Simulation summary

- beta-trisilicon tetranitride, C_Si-Ge_Si associate, charge +1, spin 1/2, about C1 symmetry, nucleus: Si with 4 N at 1.73 Å, 1.73 Å from the atom with the most spin: DD-PBE0 on HSE06 geometries net spin on the atom (in its Voronoi cell) 0.008 electrons
- low-density non-crystalline InGaZnO4 (mass density 4.75 g/cm³), O atom (bonded to 1 Ga and 2 Zn; 3.82 Å from the defect) at interstitial H (charge -1; as a hydroxyl; nearest metals Zn at 2.6 Å, Zn at 2.7 Å, In at 3.0 Å, Ga at 3.5 Å and In at 3.8 Å): r²SCAN (remark: such values missed their lab check; a learned potential made the glass; the structure isn't a minimum in HSE06; metals trap two of the electrons, and in HSE06 such forms are almost never as stable as charge +1; includes a lasting rearrangement of the glass) quadrupole coupling C_Q of ¹⁷O 5.68 MHz, field-gradient asymmetry η 0.36
- fluorine transfer to the surface (MoF6* → MoF5* + F*) on tetragonal MoSi2(112) with Si termination and an initial F adatom density of 14.5 nm⁻², lateral cell area: 1.24 nm²: optB88-vdW//rev-vdW-DF2 (remark: the same calculation in rev-vdW-DF2 missed its lab check on clean surfaces' barriers; the surface itself rearranges; the layer rearranges into a lower form than its reference; it may split as it lands; the layer has a lower arrangement that the search missed; counts from the reactant's rearranged layer; the top may be too high, as its layer is in a higher form than the reactant's; may include a further rebuilding of the surface; no saddle was found on the path) energy of the proposed path's top above the adsorbed reactant 0.09 eV
- Si(100)-2×1 fully covered by Cl-Si-Si-Cl dimers, one impact of a neutral 5 eV Cl atom, impinging normally, impact parameters 1.91 Å (Si, 1.2 Å below the top) and 0.14 Å (Si, 2.5 Å below the top), slab 0 K, depth below the host's uppermost atom, negative if above: r²SCAN molecular dynamics (remark: one trajectory, not a mean) kinetic energy of the slab (at 1.3 fs) 0.00 eV, kinetic energy of the slab (at 13 fs) 0.01 eV, kinetic energy of the slab (at 24.9 fs) 0.01 eV, kinetic energy of the slab (at 37.2 fs) 0.04 eV, kinetic energy of the slab (at 50 fs) 0.20 eV, kinetic energy of the slab (at 62.9 fs) 0.44 eV
- wurtzite indium mononitride, As_N defect, neutral charge state: GGA-PBEsol (remark: the host's gap nearly or wholly closes in this functional) stretching force constant between As and In (the 3 nearest In) 9.5 eV/Å², stretching force constant between As and In (the 4th nearest In) 8.4 eV/Å²
- amorphous Ga-Zn oxide (Ga:Zn = 2:1), O atom (bonded to 2 Ga and 2 Zn; 2.98 Å from the defect) at an O vacancy (charge +2; the missing O was bonded to 3 Ga; nearest metals Ga at 2.1 Å, Ga at 2.1 Å, Ga at 2.6 Å, Ga at 2.8 Å and Zn at 2.9 Å): r²SCAN (remark: not checked against measurements; a learned potential made the glass; without the cell's charged background, about 0.2 eV higher per unit of positive charge; with the core hole its sign may differ) initial-state O 1s binding-energy shift (relative to its element's mean in the defect-free film) 0.49 eV, initial-state O 1s binding-energy shift (relative to the same atom without the defect) 0.22 eV
- 4H-carborundum, Mg_Si-S_C associate, 4H polytype, charge +1, spin 1/2, on the quasi-cubic site of C and the quasi-cubic site of Si, about C1 symmetry, nucleus: C with 4 Si at 1.88 to 1.90 Å, 2.84 Å from the atom with the most spin: HSE isotropic ¹³C hyperfine coupling a 11.8 MHz, axial ¹³C hyperfine coupling b (A∥ = a + 2b) 10.4 MHz, net spin on the atom (in its Voronoi cell) 0.089 electrons, net s spin on the atom (in its PAW sphere) 0.004 electrons, net p spin on the atom (in its PAW sphere) 0.056 electrons
- S-covered Ru(10-10) at a coverage of 6.5 S atoms/nm², starting from the clean surface, A = 0.92 nm² per surface cell: r²SCAN+rVV10 (remark: r2SCAN+rVV10's magnetism here may be an artefact) mean Bader charge (added S bonded to 3 Ru) -0.45 e, mean S-Ru bond length (added S bonded to 3 Ru) 2.313 Å